Computed values

PET-MAD-S 1.6 (machine-learned potential) gives the CuPd3Pt2(110) surface (space group P4/mmm) (7.8 Å film) a surface energy per unit area of 1.9 J/m². SCAN gives the WMgCa2N4(010) surface (space group Pmn2_1) (12.8 Å film) (remark: doubtful: it includes the strain energy of another functional's geometry) a surface energy per unit area of 1.0 J/m². DFT-HSE06 predicts that the BiSn2Au3(010) surface (space group P2_1/m) (8.4 Å film) (remark: doubtful: it includes the strain energy of another functional's geometry) has a surface energy per unit area of 0.4 J/m². DFT-HSE06 predicts that the AlAuS2(001) surface (space group C2/c) (14.6 Å film) has a surface energy per unit area of 0.3 J/m². DFT-HSE06 gives the RuTaO4(110) surface (space group I4_1md) (9.6 Å film) (remark: doubtful: it includes the strain energy of another functional's geometry) a surface energy per unit area of 1.4 J/m². DFT-HSE06 predicts that the NbTi5(010) surface (space group Amm2) (4.9 Å film) (remark: doubtful: it includes the strain energy of another functional's geometry) has a surface energy per unit area of 2.0 J/m². DFT-HSE06 gives the (100) surface of TiV3 (space group P4/nmm) (8.9 Å film) (remark: doubtful: it includes the strain energy of another functional's geometry) a surface energy per unit area of 2.2 J/m². DFT (LDA) predicts that the AlZnTi2(110) surface (space group P4/mmm) (5.9 Å film) (remark: doubtful: it includes the strain energy of another functional's geometry) has a surface energy per unit area of 2.2 J/m². SOGGA gives the AlSiP3(001) surface (space group Pnma) (9.1 Å film) a surface energy per unit area of 0.9 J/m². HSE03 predicts that the AlGa2Ta(100) surface (space group I4/mmm) (15.2 Å film) (remark: doubtful: it includes the strain energy of another functional's geometry) has a surface energy per unit area of 1.7 J/m². PET-OMat-S (machine-learned potential) predicts that the (10-11) surface of LiSnAs (space group R-3m) (14.4 Å film) has a surface energy per unit area of 0.3 J/m². DFT-PBEsol gives the W6Ta5Ti(001) surface (space group Immm) (6.8 Å film) a surface energy per unit area of 3.1 J/m². PET-MAD-S 1.6 (machine-learned potential) predicts that the Ag3Te(0001) surface (space group P6_3/mmc) (9.5 Å film) has a surface energy per unit area of 0.6 J/m². DFT-PBEsol predicts that the SnIn2Au4Sb(100) surface (space group I4/mmm) (14.0 Å film) (remark: doubtful) has a surface energy per unit area of 0.6 J/m². DFT-HSE06 gives the (11-20) surface of BaMgAsH (space group P3m1) (6.8 Å film) a surface energy per unit area of 0.7 J/m². DFT-PBEsol predicts that the (010) surface of TaNb3As2P2 (space group Cm) (8.4 Å film) has a surface energy per unit area of 2.8 J/m². Experiment gives GaP (F-43m) a surface energy of 1.5 J/m² (single crystal, (110) face, indentation bend fracture). DFT-r2SCAN predicts that the NaCl-type GaP(001) surface (10.2 Å film) has a surface energy per unit area of 0.4 J/m². mBEEF gives the (001) surface of rock-salt YS (space group Fm-3m) (10.9 Å film) (remark: doubtful: it includes the strain energy of another functional's geometry) a surface energy per unit area of 0.5 J/m². DFT-PBEsol predicts that the (110) surface of ScBiSe (space group P4/nmm) (10.8 Å film) has a surface energy per unit area of 0.4 J/m². DFT-r2SCAN predicts that the Ni3Co2(101) surface (space group I4/mmm) (9.7 Å film) has a surface energy per unit area of 2.6 J/m². PET-MAD-S 1.6 (machine-learned potential) predicts that the AlLa6Te2(10-10) surface (space group P-62m) (22.4 Å film) has a surface energy per unit area of 0.5 J/m². DFT-r2SCAN gives the AgPt3(11-20) surface (space group R-3m) (8.3 Å film) a surface energy per unit area of 1.9 J/m². DFT-HSE06 gives the Rh2ScSi2(100) surface (space group I4/mmm) (5.9 Å film) (remark: doubtful: it includes the strain energy of another functional's geometry) a surface energy per unit area of 2.2 J/m². DFT-HSE06 gives the SnGeBi2Se5(010) surface (space group Cm) (8.7 Å film) a surface energy per unit area of 0.2 J/m².